Calculated properties

non-crystalline InGaZnO4, O atom (bonded to 2 In and 2 Ga; 3.74 Å from the defect) at an O vacancy (charge 0; the missing O was bonded to 2 In, 1 Ga and 1 Zn; nearest metals In at 1.9 Å, Zn at 2.0 Å, Ga at 2.0 Å, In at 2.1 Å and Zn at 3.3 Å) by LAK on r²SCAN geometries (remark: such values missed their lab check; a learned potential made the glass) => quadrupole coupling C_Q of ¹⁷O 2.52 MHz